First-principles data

Crystal & Space group & System & Functional & Electron affinity [eV] \\
\hline
Al2 In2 P1 Sb3 & Cm, no. 8 & (010) slab, 10.9 Å film & HSE06 & 4.0 \\